Computed values

With r2SCAN+rVV10, we obtain for a Pmc21 ScAlN2 (010)/P42/mnm MoO2 (001) junction (remark: this method missed its lab check) a static εzz of the film (z along the normal) of 9.84.

Calculations on Fm-3m BaF2(111) on Fm-3m Cu(111) with r2SCAN+rVV10 (remark: this method missed its lab check) yield a static εzz of the film (z along the normal) of 7.40.

Calculations on an Aea2 Si2CN4 (100)/Im-3m Nb (100) junction with r2SCAN+rVV10 (remark: this method missed its lab check) yield a static εzz of the film (z along the normal) of 5.14.

With r2SCAN+rVV10, we obtain for a Pm-3m BaZrO3 (100)/Fm-3m TiC (100) junction (remark: it rests on a soft mode; this method missed its lab check) a static εzz of the film (z along the normal) of 49.0.

Calculations on an I-42d SiO2 (100)/P63/mmc Ti (0001) junction with r2SCAN+rVV10 (remark: this method missed its lab check) yield a static εzz of the film (z along the normal) of 3.78.

With r2SCAN+rVV10, we obtain for a R-3m YOF (01-12)/I4/mmm WSi2 (110) junction (remark: this method missed its lab check) a static εzz of the film (z along the normal) of 12.1.

Calculations on P-3m1 Mg(OH)2(0001) on P63/mmc Ru(0001) with r2SCAN+rVV10 (remark: this method missed its lab check) yield a static εzz of the film (z along the normal) of 4.21.

Calculations on a Pmc21 AlGaN2 (010)/Fm-3m TaC (100) junction with r2SCAN+rVV10 (remark: carriers leaked into the film; this method missed its lab check) yield a static εzz of the film (z along the normal) of 8.77.

Calculations on Fm-3m CaF2(111) on phosphorene with r2SCAN+rVV10 (remark: this method missed its lab check) yield a static εzz of the film (z along the normal) of 6.91.

Calculations on an I-42m Zr3GeO8 (101)/P-6m2 WN (0001) junction with r2SCAN+rVV10 (remark: this method missed its lab check) yield a static εzz of the film (z along the normal) of 26.4.

Calculations on an I41/amd TiO2 (112)/Fm-3m Pt (100) junction with r2SCAN+rVV10 (remark: it rests on a soft mode; this method missed its lab check) yield a static εzz of the film (z along the normal) of 46.8.

With r2SCAN+rVV10, we obtain for a Fm-3m SrF2 (111)/I4/mmm WSi2 (110) junction (remark: this method missed its lab check) a static εzz of the film (z along the normal) of 6.41.

Calculations on Pnma SrZrO3(010) on P-6m2 WN(10-10) with r2SCAN+rVV10 (remark: it rests on a soft mode; this method missed its lab check) yield a static εzz of the film (z along the normal) of 34.7.

With r2SCAN+rVV10, we obtain for a Fm-3m BaF2 (111)/1L ZrS2 junction (remark: this method missed its lab check) a static εzz of the film (z along the normal) of 7.39.

With r2SCAN+rVV10, we obtain for a Fm-3m ZrO2 (111) (distorted by relaxation)/graphene junction (remark: it rests on a soft mode; this method missed its lab check) a static εzz of the film (z along the normal) of 35.7.

With r2SCAN+rVV10, we obtain for a P-1 HfZrO4 (001)/Fm-3m Rh (100) junction (remark: this method missed its lab check) a static εzz of the film (z along the normal) of 15.4.

With r2SCAN+rVV10, we obtain for Pbca HfO2(011) on P63/mmc Ti(0001) (remark: this method missed its lab check) a static εzz of the film (z along the normal) of 20.0.

With r2SCAN+rVV10, we obtain for a Fm-3m CaF2 (110)/1L MoS2 junction (remark: this method missed its lab check) a static εzz of the film (z along the normal) of 6.94.

With r2SCAN+rVV10, we obtain for a C2/c Ta2O5 (100)/P-6m2 WN (0001) junction (remark: this method missed its lab check) a static εzz of the film (z along the normal) of 28.2.

Calculations on a Pnma CaZrO3 (100)/Im-3m W (110) junction with r2SCAN+rVV10 (remark: this method missed its lab check) yield a static εzz of the film (z along the normal) of 27.9.

With r2SCAN+rVV10, we obtain for a Fm-3m SrF2 (110)/1L WSe2 junction (remark: this method missed its lab check) a static εzz of the film (z along the normal) of 6.40.

With r2SCAN+rVV10, we obtain for an I-42d SiO2 (001) (distorted by relaxation)/Fm-3m ZrN (100) junction (remark: this method missed its lab check) a static εzz of the film (z along the normal) of 4.13.

With r2SCAN+rVV10, we obtain for a Fm-3m ZrO2 (111) (distorted by relaxation)/I41/amd Mo2N (001) junction (remark: it rests on a soft mode; this method missed its lab check) a static εzz of the film (z along the normal) of 39.1.

Calculations on P4/nmm LaOCl(001) on monolayer InSe with r2SCAN+rVV10 (remark: this method missed its lab check) yield a static εzz of the film (z along the normal) of 10.5.